Within HSE06, Sn on In's site with added H near the interface of amorphous Al2O3 on bixbyite In2O3(001) (6.6 Å into the bixbyite In2O3 from interface 1) (remark: one site in one model; not checked against measurements) is found to have a binding energy (positive if bound) relative to interstitial H 7.3 Å into the bixbyite In2O3 (Fermi level at the VBM of bixbyite In2O3) of -0.38 eV, a binding energy (positive if bound) relative to interstitial H 7.3 Å into the bixbyite In2O3 (Fermi level at mid-gap of bixbyite In2O3) of -0.38 eV and a binding energy (positive if bound) relative to interstitial H 7.3 Å into the bixbyite In2O3 (Fermi level at the CBM of bixbyite In2O3) of -0.38 eV.